Simulation summary

crystal & symmetry & theory & relative energy vs. the P2 polymorph [meV atom⁻¹] \\
\hline
NiPt & R$\bar{3}$m, No. 166 & MACE-MPA-0 (machine-learned potential) & 7.36 \\